First-principles data

| Crystal | Symmetry | Case | Functional | Computed E_gap [eV] |
|---|---|---|---|---|
| Ba2 O6 Sb1 Tl1 | #87 | at p = 12 GPa | HSE12s+SOC | 2.47 |
| YbMg2Sb2 | P-3m1 | - | HSE | 1.03 |